Computed values

Task: estimate the RPBE//rev-vdW-DF2 result for the dissociation of adsorbed CH3CH2I into CH2CH2I* and H* on Ru(0001) bearing 2.9 trimethylenemethane per nm² (1.02 nm² cell, tmm: trimethylenemethane) (remark: further bonds break past the saddle).
Answer: E_TS relative to the gas-phase reactant 2.48 eV

Q: What does RPBE//rev-vdW-DF2 give for the reaction Mo((CH3)3CN)2Cl2* → Mo((CH3)3CN)2Cl* + Cl* on Mo(110) precovered with 3.4 C2H5 per nm² (1.75 nm² cell) (remark: the saddle has no imaginary mode on a rigid slab)?
A: The E_TS relative to the gas-phase reactant is -0.05 eV.